Formula & Symmetry & Method & Remark & Total magnetic moment per atom [μ_B/atom] \\
\hline
Cu$_6$O$_8$Ti & I422, no. 97 & r2SCAN meta-GGA & - & 0.00 \\
Mn$_7$Na$_{32}$O$_{32}$Sn & P1, no. 1 & r²SCAN+U & the magnetic order is undecided & 0.29 \\
O$_4$WZr & I4$_1$/amd, no. 141 & r²SCAN+rVV10 & - & 0.00 \\
Br$_{48}$Er$_7$GaNa$_{24}$ & P-1, no. 2 & r²SCAN+rVV10 & 4f moments left out & 0.00 \\
ISbTe & P3m1, no. 156 & r²SCAN+D4 & - & 0.00 \\
AlLa$_3$S$_7$Zn & P6$_3$, no. 173 & r2SCAN meta-GGA & - & 0.00 \\
BiKMg & P4/nmm, no. 129 & r²SCAN+rVV10 & - & 0.00 \\
AgInMg$_2$Se$_4$ & Cm, no. 8 & HSE06 hybrid DFT & - & 0.00 \\